{"compound": "Sc7Ga3N2", "space_group": "Cmmm", "method": "r2SCAN", "small-sphere absorption in water over the 400–700 nm range [μm²/μm³]": 14, "small-sphere absorption in water over the 700–1350 nm range [μm²/μm³]": 3.7}
{"compound": "GaTi4N3", "space_group": "P63/mmc", "method": "r2SCAN", "small-sphere absorption in water over the 400–700 nm range [μm²/μm³]": 20, "small-sphere absorption in water over the 700–1350 nm range [μm²/μm³]": 3.7}
{"compound": "BaGeSb", "space_group": "P-6m2", "method": "r2SCAN+rVV10", "small-sphere absorption in water over the 400–700 nm range [μm²/μm³]": 11, "small-sphere absorption in water over the 700–1350 nm range [μm²/μm³]": 12}
{"compound": "Y3Pd2Ge4", "space_group": "C2/m", "method": "r2SCAN", "small-sphere absorption in water over the 400–700 nm range [μm²/μm³]": 18, "small-sphere absorption in water over the 700–1350 nm range [μm²/μm³]": 6.3}
{"compound": "Y2Pd3Zn", "space_group": "P63/mmc", "method": "r2SCAN", "small-sphere absorption in water over the 400–700 nm range [μm²/μm³]": 17, "small-sphere absorption in water over the 700–1350 nm range [μm²/μm³]": 5.3}
{"compound": "SrAlSi", "space_group": "P63/mmc", "method": "r2SCAN", "small-sphere absorption in water over the 400–700 nm range [μm²/μm³]": 12, "small-sphere absorption in water over the 700–1350 nm range [μm²/μm³]": 12}
{"compound": "Y4Te5Se", "space_group": "C2/m", "method": "r2SCAN+rVV10", "small-sphere absorption in water over the 400–700 nm range [μm²/μm³]": 9.4, "small-sphere absorption in water over the 700–1350 nm range [μm²/μm³]": 0.11}
{"compound": "Mg2PtCu", "space_group": "I-4m2", "method": "r2SCAN", "small-sphere absorption in water over the 400–700 nm range [μm²/μm³]": 26, "small-sphere absorption in water over the 700–1350 nm range [μm²/μm³]": 4.2}
{"compound": "SrMgIn", "space_group": "C2/m", "method": "r2SCAN", "small-sphere absorption in water over the 400–700 nm range [μm²/μm³]": 20, "small-sphere absorption in water over the 700–1350 nm range [μm²/μm³]": 4.8}
{"compound": "Y2PdSn", "space_group": "Amm2", "method": "r2SCAN", "small-sphere absorption in water over the 400–700 nm range [μm²/μm³]": 21, "small-sphere absorption in water over the 700–1350 nm range [μm²/μm³]": 6.5}
{"compound": "TiVGeC", "space_group": "P63mc", "method": "r2SCAN", "small-sphere absorption in water over the 400–700 nm range [μm²/μm³]": 13, "small-sphere absorption in water over the 700–1350 nm range [μm²/μm³]": 6.1}
{"compound": "MgAgSb", "space_group": "F-43m", "method": "r2SCAN+rVV10", "small-sphere absorption in water over the 400–700 nm range [μm²/μm³]": 5.4, "small-sphere absorption in water over the 700–1350 nm range [μm²/μm³]": 2.8}
{"compound": "Nb2Co2Ir", "space_group": "P4/mbm", "method": "r2SCAN", "small-sphere absorption in water over the 400–700 nm range [μm²/μm³]": 7.5, "small-sphere absorption in water over the 700–1350 nm range [μm²/μm³]": 2.8}
{"compound": "SrPtZn2", "space_group": "Pnma", "method": "r2SCAN", "small-sphere absorption in water over the 400–700 nm range [μm²/μm³]": 20, "small-sphere absorption in water over the 700–1350 nm range [μm²/μm³]": 5.8}
{"compound": "Ti4GaN2", "space_group": "Cmcm", "method": "r2SCAN", "small-sphere absorption in water over the 400–700 nm range [μm²/μm³]": 15, "small-sphere absorption in water over the 700–1350 nm range [μm²/μm³]": 5.6}
{"compound": "Ca3Pd4Al4", "space_group": "Immm", "method": "r2SCAN", "small-sphere absorption in water over the 400–700 nm range [μm²/μm³]": 26, "small-sphere absorption in water over the 700–1350 nm range [μm²/μm³]": 5.2}
{"compound": "Ti2Ni2SnSb", "space_group": "I-42d", "method": "r2SCAN", "small-sphere absorption in water over the 400–700 nm range [μm²/μm³]": 9.5, "small-sphere absorption in water over the 700–1350 nm range [μm²/μm³]": 1.5}
{"compound": "LaY5Au6", "space_group": "Cmmm", "method": "r2SCAN", "small-sphere absorption in water over the 400–700 nm range [μm²/μm³]": 30, "small-sphere absorption in water over the 700–1350 nm range [μm²/μm³]": 7.0}
{"compound": "YRhPdSn", "space_group": "F-43m", "method": "r2SCAN", "small-sphere absorption in water over the 400–700 nm range [μm²/μm³]": 21, "small-sphere absorption in water over the 700–1350 nm range [μm²/μm³]": 7.6}
{"compound": "Co6IrPt", "space_group": "P-6m2", "method": "r2SCAN", "small-sphere absorption in water over the 400–700 nm range [μm²/μm³]": 9.1, "small-sphere absorption in water over the 700–1350 nm range [μm²/μm³]": 3.2}
{"compound": "Ba2Pt4In3", "space_group": "Cmce", "method": "r2SCAN", "small-sphere absorption in water over the 400–700 nm range [μm²/μm³]": 20, "small-sphere absorption in water over the 700–1350 nm range [μm²/μm³]": 5.8}
{"compound": "Sr3Ag4Au4", "space_group": "Immm", "method": "r2SCAN", "small-sphere absorption in water over the 400–700 nm range [μm²/μm³]": 32, "small-sphere absorption in water over the 700–1350 nm range [μm²/μm³]": 7.8}
{"compound": "YAgZn2", "space_group": "Fm-3m", "method": "r2SCAN", "small-sphere absorption in water over the 400–700 nm range [μm²/μm³]": 21, "small-sphere absorption in water over the 700–1350 nm range [μm²/μm³]": 6.0}
{"compound": "Mg2Rh4Zn3", "space_group": "C2/m", "method": "r2SCAN", "small-sphere absorption in water over the 400–700 nm range [μm²/μm³]": 20, "small-sphere absorption in water over the 700–1350 nm range [μm²/μm³]": 4.3}
{"compound": "Co2Ni7", "space_group": "P-31m", "method": "r2SCAN", "small-sphere absorption in water over the 400–700 nm range [μm²/μm³]": 12, "small-sphere absorption in water over the 700–1350 nm range [μm²/μm³]": 3.5}
{"compound": "FrAuGa", "space_group": "Cmce", "method": "r2SCAN", "small-sphere absorption in water over the 400–700 nm range [μm²/μm³]": 26, "small-sphere absorption in water over the 700–1350 nm range [μm²/μm³]": 8.2}
{"compound": "Y3Cu2In4", "space_group": "C2/m", "method": "r2SCAN", "small-sphere absorption in water over the 400–700 nm range [μm²/μm³]": 17, "small-sphere absorption in water over the 700–1350 nm range [μm²/μm³]": 5.4}
{"compound": "TiNb5Ru10B4", "space_group": "P4/m", "method": "r2SCAN", "small-sphere absorption in water over the 400–700 nm range [μm²/μm³]": 5.8, "small-sphere absorption in water over the 700–1350 nm range [μm²/μm³]": 1.7}
{"compound": "Y3Mg3PtCuZn", "space_group": "P-6", "method": "r2SCAN", "small-sphere absorption in water over the 400–700 nm range [μm²/μm³]": 24, "small-sphere absorption in water over the 700–1350 nm range [μm²/μm³]": 5.3}
{"compound": "Y2ScRh3", "space_group": "Cmmm", "method": "r2SCAN", "small-sphere absorption in water over the 400–700 nm range [μm²/μm³]": 23, "small-sphere absorption in water over the 700–1350 nm range [μm²/μm³]": 6.3}
{"compound": "Ba2ZnGa4Al3", "space_group": "P-4m2", "method": "r2SCAN", "small-sphere absorption in water over the 400–700 nm range [μm²/μm³]": 11, "small-sphere absorption in water over the 700–1350 nm range [μm²/μm³]": 5.8}
{"compound": "SrAu5Al3", "space_group": "Cmcm", "method": "r2SCAN", "small-sphere absorption in water over the 400–700 nm range [μm²/μm³]": 21, "small-sphere absorption in water over the 700–1350 nm range [μm²/μm³]": 3.9}